DFT results

double perovskite Cs2NaScCl6 (Fm-3m) / PET-OMat-S+D3(BJ) (machine-learned potential) / volume: 28.8 Å³ per atom
tetragonal Br6 Cs2 Ge1 Sn1 (P4/m, No. 83) / SevenNet-l3i5 (machine-learned potential) / volume: 37.9 Å³ per atom
orthorhombic Hf2 Nb1 Sc1 (Pmm2, No. 25), -1% biaxial strain in the (001) plane / SevenNet-0 (machine-learned potential) (remark: doubtful: it relaxed to a cell whose proportions differ from the given one's by over 8%) / volume: 21.5 Å³ per atom
tetragonal ordered In0.5Al0.5P (P-4m2, No. 115), +0.5% uniaxial strain along [001] / GFN1-xTB (tight binding) / volume: 23.8 Å³ per atom